First-principles data

[rVV10] monoclinic Ga1 In3 Se4 (space group Cm, #8) (remark: doubtful: it relaxed to a cell whose proportions differ from the given one's by over 8%): calculated highest occupied to lowest unoccupied eigenvalue gap = 0.000 eV
[HSE] tetragonal As4 Ge1 Hg2 Sn1 (space group I4̄, #82), Zn_Hg (site 1 of 2), substituted fraction x = 1/8 (remark: doubtful: the k-points may have missed a band edge, or a crossing of bands): calculated highest occupied to lowest unoccupied eigenvalue gap = 0.034 eV
[r2SCAN-L] trigonal Pt2 S5 Se1 Ti1 (space group P3m1, #156), In_Pt (site 2 of 2), 25% In-doped: calculated highest occupied to lowest unoccupied eigenvalue gap = 0.000 eV
[HSE] cubic palladium diselenide (PdSe₂) (space group Pa3̄, #205), Pb_Pd, 6.25% Pb-doped: calculated highest occupied to lowest unoccupied eigenvalue gap = 0.000 eV
[LDA] orthorhombic Ge1 Si6 Sn1 (space group Pmm2, #25): calculated highest occupied to lowest unoccupied eigenvalue gap = 0.193 eV
[r²SCAN] trigonal Ba3 Bi1 O9 Rh2 (space group P3̄m1, #164): calculated highest occupied to lowest unoccupied eigenvalue gap = 0.000 eV
[LDA] monoclinic Cd3 Mg1 O8 Zn4 (space group Pm, #6), Ga_Cd (site 3 of 3), substituted fraction x = 1/6: calculated highest occupied to lowest unoccupied eigenvalue gap = 0.000 eV
[DD-r2SCANH] monoclinic K2 Li2 O4 Pb1 (space group C2/m, #12), neutral Fᵢ, 27 atoms/cell: calculated highest occupied to lowest unoccupied eigenvalue gap = 4.247 eV, M_tot per cell = 1 μ_B, highest spin moment of any atom = 0.757 μ_B
[AM05] tetragonal Cl1 La1 Nb2 O7 Rb2 (space group P4/mmm, #123), N_O (6-fold site), 7.14% N-doped (remark: doubtful: the cell's symmetry or starting geometry may have kept it from a lower structure): calculated highest occupied to lowest unoccupied eigenvalue gap = 0.000 eV
[TM] chalcopyrite silver indium telluride, Ge_In, 12.5% Ge-doped: calculated highest occupied to lowest unoccupied eigenvalue gap = 0.000 eV
[r2SCANh] tetragonal Ag2 Cd1 Se4 Si1 (space group I4̄2m, #121), Pt_Ag, substituted fraction x = 1/8: calculated highest occupied to lowest unoccupied eigenvalue gap = 0.000 eV
[HSE] tetragonal Br1 Cl1 Cs2 F2 (space group I4mm, #107), neutral V_Br, 30 atoms/cell: calculated highest occupied to lowest unoccupied eigenvalue gap = 2.796 eV, M_tot per cell = 1 μ_B, highest spin moment of any atom = 0.532 μ_B
[HSE] monoclinic N2 Sc4 Se3 (space group C2/m, #12), Ge_N, substituted fraction x = 1/6: calculated highest occupied to lowest unoccupied eigenvalue gap = 0.665 eV, M_tot per cell = 1 μ_B, highest spin moment of any atom = 0.295 μ_B
[HSE] Ba2IrZnO6 (space group Fm-3m) (remark: not the ground state): calculated highest occupied to lowest unoccupied eigenvalue gap = 1.552 eV, highest spin moment of any atom = 1.401 μ_B
[HSE] hexagonal GST-147 (space group P3̄m1, #164), Pt_Sb (site 1 of 2), substituted fraction x = 1/16: calculated highest occupied to lowest unoccupied eigenvalue gap = 0.000 eV, M_tot per cell = 1 μ_B, highest spin moment of any atom = 0.268 μ_B
[r2SCAN0] triclinic Hf3 Lu4 O12 (space group P1̄, #2), P_O (site 6 of 6), substituted fraction x = 1/24: calculated highest occupied to lowest unoccupied eigenvalue gap = 2.957 eV, M_tot per cell = 1 μ_B, highest spin moment of any atom = 0.499 μ_B